Simulation summary

GGA-PBEsol predicts that In4Au8BiSb3 (space group Fmm2) has a formation energy from the elements of -0.14 eV/atom.

AM05 predicts that an antimony atom occupying a germanium lattice site in Ca2GeO4 (space group Fddd) (substituted fraction x = 1/6) has a calculated largest eigenvalue gap in the neighborhood of the Fermi level of 2.554 eV and a calculated electronic gap between occupied and empty levels of 0.030 eV.

PBEsol+D3(BJ) gives neutral antisite tellurium on the sulfur sublattice (site 1 of 2) in a sheet of In4S2Se3Te (20-atom simulation cell) (remark: doubtful) a VBM depth below vacuum of 5.60 eV.

HSE predicts that Nb4AgAu11 (space group Amm2) (intermediate defect pair) has a DOS within ~0.4 eV of EF of 0.456 states/eV per atom.